crystal	space group	case	functional	result
Bi2Ge0.25Mn0.75Te4	R-3m, #166	configurationally random alloy	r2SCAN+rVV10	net spin moment 0.00 μB/atom; volume above Vegard's law -0.1 %
Ba2LaRu0.5Bi0.5O6	P-1, #2	configurationally random alloy	r2SCAN	net spin moment 0.00 μB/atom; volume above Vegard's law 0.0 %
Cu2Cd0.25Co0.75SnS4	I-42m, #121	configurationally random alloy	r2SCAN	net spin moment 0.00 μB/atom; volume above Vegard's law -0.2 %
Cd0.75Fe0.25Se	P63mc, #186	configurationally random alloy	r2SCAN+rVV10	net spin moment 0.00 μB/atom; volume above Vegard's law 0.3 %
Gd0.875Y0.125TaO4	C2/c, #15	configurationally random alloy	r2SCAN	net spin moment 0.00 μB/atom
VAlO3	C2/c, #15	configurationally random alloy	r2SCAN+U	net spin moment 0.00 μB/atom; volume above Vegard's law 0.6 %